Simulation summary

[the study of doping limits (r2SCAN, against HSE06's band edges)] Sr2La2O5 (space group Cmcm): p-type Fermi level limit above E_v = 1.56 eV, CBM energy minus n-type Fermi-level pinning energy = 0.17 eV
[the study of doping limits (r2SCAN+rVV10, against HSE06's band edges)] Tl2SeS (space group #69): p-type Fermi level limit above E_v = -0.52 eV
[the study of doping limits (r2SCAN, against HSE06's band edges)] BaAuO2 (space group #12): p-type Fermi level limit above E_v = -0.17 eV
[the study of doping limits (r2SCAN, against HSE06's band edges)] Mg2ZnO3 (space group Immm): p-type Fermi level limit above E_v = 0.29 eV, CBM energy minus n-type Fermi-level pinning energy = 0.91 eV, minimum of the electron and hole doping limits = 0.29 eV